Ag3Sn4Se8 (C2/m, #12), (111) surface plane
functional: r²SCAN+rVV10
surface energy per unit area: 0.50 J m-2

Ta2Fe7 (Fmmm, #69), (001) surface plane
functional: r²SCAN
surface energy per unit area: 2.32 J m-2

L12 TiZn3, (211) surface plane
functional: r²SCAN
surface energy per unit area: 1.69 J m-2

LiLuCl4 (P2/c, #13), (010) surface plane
functional: r²SCAN
surface energy per unit area: 0.15 J m-2

Ga2GeS (I-42d), (211) surface
functional: r²SCAN
surface energy per unit area: 0.70 J m-2

orthorhombic Ti2NbAl, (021) surface plane
functional: r²SCAN
surface energy per unit area: 2.32 J m-2

tungsten(V) oxide (W2O5) (Cmmm, #65), (010) surface plane
functional: r²SCAN
remark: perhaps lowered by a distortion
surface energy per unit area: 0.99 J m-2

4H-stannic sulfide (P6_3mc, #186), (10-10) surface plane
functional: r²SCAN
surface energy per unit area: 0.40 J m-2

BaPtGe3 (I4mm, #107), (110) surface plane
functional: r²SCAN
surface energy per unit area: 0.82 J m-2

BaAl2Ge2 (P-3m1, #164), (20-21) surface plane
functional: r²SCAN
surface energy per unit area: 0.63 J m-2

Sc6ZnTe2 (P-62m, #189), (11-21) surface plane
functional: r²SCAN+rVV10
surface energy per unit area: 1.29 J m-2

ThSi2-type gadolinium disilicide, (105) surface plane
functional: r²SCAN
surface energy per unit area: 0.65 J m-2

Ti4GeN3 (P6_3/mmc, #194), (10-10) surface plane
functional: r²SCAN
surface energy per unit area: 1.76 J m-2

Sc2TaB6 (P6/mmm, #191), (11-21) surface plane
functional: r²SCAN+rVV10
surface energy per unit area: 3.15 J m-2

AgRhS2 (P21/m), (11-1) surface
functional: r²SCAN
surface energy per unit area: 0.65 J m-2

Li2Cu4S3 (C2/m, #12), (111) surface plane
functional: r²SCAN
surface energy per unit area: 0.44 J m-2

CoNiGa2 (Fm-3m, #225), (110) surface plane
functional: r²SCAN
surface energy per unit area: 1.39 J m-2

Cu4Au3Al (P4/mmm), (113) surface
functional: r²SCAN
surface energy per unit area: 1.25 J m-2

NaZn(SO4)F (C2/c, #15), (100) surface plane
functional: r²SCAN+U
surface energy per unit area: 0.27 J m-2

TaNi15Si24 (P3m1, #156), (10-13) surface plane, spin-paired calculation
functional: r²SCAN
surface energy per unit area: 1.58 J m-2

TlNi3S3 (P6_3/m, #176), (21-30) surface plane, spin-paired calculation
functional: r²SCAN
remark: perhaps lowered by a distortion
surface energy per unit area: 0.18 J m-2

C15 YIr2 (Fd-3m, #227), (110) surface plane
functional: r²SCAN
surface energy per unit area: 2.20 J m-2

Ga3O3N (R-3m, #166), (02-21) surface plane
functional: r²SCAN
remark: may be polar
surface energy per unit area: 1.91 J m-2

In4PbBi3 (I4/mcm, #140), (112) surface plane
functional: r²SCAN+rVV10
remark: perhaps lowered by a distortion
surface energy per unit area: 0.49 J m-2

Y2MgO (R-3m, #166), (10-11) surface plane
functional: r²SCAN
surface energy per unit area: 0.91 J m-2

SrP3 (C2/m, #12), (20-1) surface plane
functional: r²SCAN
surface energy per unit area: 0.54 J m-2

Ta16W11Os5 (Im-3m, #229), (110) surface plane
functional: r²SCAN
surface energy per unit area: 3.22 J m-2

RuIr7 (Fm-3m), (110) surface
functional: r²SCAN
surface energy per unit area: 3.13 J m-2

ScRhGe (Pnma, #62), (201) surface plane
functional: r²SCAN+rVV10
surface energy per unit area: 1.95 J m-2

ErAgTe2 (P3m1, #156), (0001) surface plane
functional: r²SCAN
remark: may be polar
surface energy per unit area: 0.33 J m-2

wurtzite zinc monosulfide, (21-30) surface plane
functional: r²SCAN+rVV10
surface energy per unit area: 0.65 J m-2

Ca2Zn2P3 (C2/m, #12), (001) surface plane
functional: r²SCAN
surface energy per unit area: 0.88 J m-2